DFT results

Calculations on Zn_Fe in Ta4FeP (space group P4/mcc, tetragonal) (site fraction 1/4) with r²SCAN yield a lattice constant a of 6.105 Å, a lattice constant c of 5.034 Å, a mean distance from the doped site to its 10 nearest neighbours of 2.596 Å and a change in volume per atom of 0.285 %.
With GGA-PBEsol, we obtain for Zr2AuAg (space group P4mm, tetragonal) (remark: without LO-TO splitting) a highest zone-center phonon frequency of 215 cm⁻¹.
Calculations on Ba substituting for Y in beta-Y2Si2O7 (space group C2/m) (1 in 6) with BLYP (remark: doubtful: it includes the strain energy of another functional's geometry) yield a substitution energy of 4.19 eV.
With SOGGA, we obtain for Ni4Au2CuAgPb8 (space group C2/m, monoclinic) (remark: doubtful: it includes the strain energy of another functional's geometry) an energy of mixing from Ni2AuAgPb4 and Ni2AuCuPb4 in the P2/m structure of 2.019 meV/atom.